initially bare Si0.5Ge0.5(100), with buckled dimers (p(2×2)), after adsorbing 3.3 HCl per nm², reaction HCl(g) → HCl(surface, split or whole), A = 1.23 nm² per surface cell / RPBE//r2SCAN+rVV10 (remark: r2SCAN+rVV10 missed its lab check on metals; one random arrangement of the alloy) / mean energy of reaction for building up this coverage from zero: -1.86 eV / average reaction energy from 1.6 per nm² to this coverage: -1.91 eV
initially unpassivated, dimerized silicon (100) in the buckled p(2×2) structure, after adsorbing 5.1 chlorine atoms per nm², reaction 1/2 Cl2(g) → Cl(surface), A = 1.18 nm² per surface cell / r2SCAN+rVV10 (remark: this method missed its lab check on metals) / mean energy of reaction for building up this coverage from zero: -2.84 eV / average reaction energy from 3.4 per nm² to this coverage: -2.87 eV
rearranged form of bare β-Si3N4(0001), after replacing 2 N by 3 O at 1.3 places per nm², reaction 2 N(surface) + 3/2 O2(g) → 3 O(surface) + N2(g), A = 1.50 nm² per surface cell / HSE06//r2SCAN+rVV10 (remark: not checked against measurements; a rebuilt layer, which a real surface needn't reach; its edge-sharing tetrahedra may be unusually reactive) / mean energy of reaction for building up this coverage from zero: -10.61 eV
initially bare Al(110), after adsorbing 2.2 Cl per nm², reaction 1/2 Cl2(g) → Cl(surface), 0.90 nm² cell / r2SCAN+rVV10 (remark: this method missed its lab check) / mean energy of reaction for building up this coverage from zero: -2.55 eV / average reaction energy from 1.1 per nm² to this coverage: -2.53 eV